DFT results

Within r2SCAN+rVV10, monoclinic CoO6Sr3 in No. 12 is found to have a density of states within about 0.2 eV of the Fermi level of 0.510 states/eV per atom, a spin polarisation near the Fermi level of -99.99 % and a largest spin moment on one atom of 1.763 μB.
ScAlRh2 in Fm-3m was studied in hybrid DFT (HSE06), where its density of states within about 0.2 eV of the Fermi level equals 0.101 states/eV per atom.
cubic Co2NbSn in No. 225 was studied in hybrid DFT (HSE06), where its density of states within about 0.2 eV of the Fermi level equals 0.260 states/eV per atom, its spin polarisation near the Fermi level equals 89.98 % and its largest spin moment on one atom equals 1.628 μB.
Within r2SCAN+SOC, hexagonal Cu4PdSr in No. 187 is found to have a density of states within about 0.2 eV of the Fermi level of 0.281 states/eV per atom.